| compound | space group | theory | interband imaginary permittivity ε″ at 3 eV | interband imaginary permittivity ε″ at 5 eV |
|---|---|---|---|---|
| KGaGeTe3 | Cmcm | r2SCAN+rVV10 | 13 | 9.1 |